First-principles data

Crystal & Space group & Case & Functional & Result \\
\hline
WS3 & P4/ncc & - & HSE06@PBE & theoretical minimum direct band gap 1.465 eV \\
ZrCl4 & P2/c & -0.75% biaxial strain in the (010) plane & PBE+D3(BJ) & lowest optical-branch frequency at the BZ center (negative for an imaginary mode) 44.12 cm⁻¹; mean clamped-ion dielectric constant 3.403; isotropically averaged refractive index n(λ → ∞) 1.845 \\